DFT results

Sr2ScNbO6 (P21/c) by r2SCAN meta-GGA -> magnetic moment per atom 0.0 μB/atom
BPSi2 (I-42d, tetragonal) by Boltzmann equation in r²SCAN -> fractional contribution of intermode tunnelling to κ_ph at room temperature from the phonon Boltzmann equation in r2SCAN 0.29 %, lattice thermal conductivity anisotropy ratio κ_max/κ_min at room temperature (BTE, r2SCAN) 1.02, 300 K lattice thermal conductivity (LTC) in the lowest-κ direction from r2SCAN Boltzmann transport calculations 161.73 W/(m·K), mean fractional phonon linewidth at room temperature from r²SCAN Boltzmann transport calculations 0.19 %, mean κ_lat at room temperature obtained by solving the phonon Boltzmann equation with r2SCAN force constants 162.73 W/(m·K), mean phonon thermal conductivity κ_ph at room temperature and 20 nm grain size calculated with the r2SCAN functional 15.5 W/(m·K)
zirconium niobium carbide (Zr5NbC6) (C2/m, monoclinic) by r2SCAN meta-GGA -> bulk resistivity at room temperature 20 uOhm cm
CaMgO2 (R-3m) by r2SCAN meta-GGA -> shear modulus μ 90 GPa, Young's modulus 221 GPa